DFT results

Within PBEsol on r2SCAN geometries, an added Ta atom in a-SiCN:H (H content 39 at.%) (charge state +1, EF at midgap, averaged over the lowest-energy site of each cell) (remark: not checked against measurements; the glass is a bond-switching model; this method may prefer other sites) is found to have a solution energy (against bulk Ta) of 2.18 eV and a solution energy (against a free Ta atom) of -6.76 eV.

P bound to the Si vacancy in iridium monosilicide in Pnma (6 Ir and 2 Si around P, counting Si vacancy formation relative to pure Si, P supplied by PH₃ with loss of H₂) was studied in RPBE on rescaled r2SCAN geometries (remark: not checked against measurements), where its solution energy (without zero-point energy) equals 0.51 eV and its solution energy (with zero-point energy from r2SCAN) equals 0.34 eV.

Rh at a substitutional site (RhRu) in ruthenium in P6₃/mmc was studied in RPBE on r2SCAN geometries (remark: not checked against measurements), where its solution energy (against bulk Rh) equals -0.01 eV.

Within RPBE on rescaled r2SCAN geometries, Ar bound to the Zr vacancy in zirconium disilicide in Cmcm (Ar adjacent to 10 Si, incl. Zr vacancy formation, μ_Ar from Ar(g), μ_Zr from pure Zr) (remark: not checked against measurements) is found to have a solution energy (without zero-point energy) of 8.40 eV and a solution energy (with zero-point energy from r2SCAN) of 8.45 eV.